DFT results

Task: estimate the Stillinger-Weber (force field) result for ordered CdSe0.75S0.25 (Amm2).
Answer: bulk modulus 52 GPa

Q: What does r2SCAN meta-GGA give for Co3Ir2Pt (P4/mmm) (remark: doubtful)?
A: The bulk modulus is 240 GPa.

Task: estimate the EAM (force field) result for Ag3Al10Cu2Pt (Amm2).
Answer: bulk modulus 107 GPa

Task: estimate the PET-OMAD-S (machine-learned potential) result for ordered ZnSn0.5Ge0.5P2 (I-4).
Answer: bulk modulus 75 GPa

Task: estimate the PET-MAD-S 1.6 (machine-learned potential) result for ordered BaScAuTe1.5Se1.5 (Pm).
Answer: bulk modulus 44 GPa

Q: What does MACE-MPA-0 (machine-learned potential) give for PtAlIn3Ga (I212121)?
A: The bulk modulus is 59 GPa.

Task: estimate the PET-OMat-S (machine-learned potential) result for CaMgSb (I4/mmm).
Answer: bulk modulus 42 GPa

Q: What does MACE-MPA-0 (machine-learned potential) give for CsLiO4Se (F-43m)?
A: The bulk modulus is 27 GPa.

Q: What does PET-MAD-S 1.6+D3(BJ) (machine-learned potential) give for Sn2SiGe3Se12 (P1)?
A: The bulk modulus is 24 GPa.

Task: estimate the HSE12s result for BaSSr2Te2 (C2/c).
Answer: bulk modulus 37 GPa

Task: estimate the DFT (PBEsol) result for Mg2Y3 (P4/mmm).
Answer: bulk modulus 42 GPa

Q: What does MACE-MPA-0 (machine-learned potential) give for AuGa2MgSrZn (C2/m)?
A: The bulk modulus is 52 GPa.

Q: What does PET-OMAD-S+D3(BJ) (machine-learned potential) give for BiSbSc2Te6 (Cm)?
A: The bulk modulus is 44 GPa.

Task: estimate the rVV10 result for Hf2SeS3 (Pm).
Answer: bulk modulus 38 GPa

Task: estimate the r2SCAN meta-GGA result for BiIn2LiSe2 (I-4m2).
Answer: bulk modulus 34 GPa

Task: estimate the DFT (PBEsol) result for Fe6Co4PtNi (P4mm).
Answer: bulk modulus 216 GPa